PET-MAD-S 1.6 (machine-learned potential) gives In$_2$BAlN$_4$ (Cm) a cell volume per atom of 12 Å^3/atom.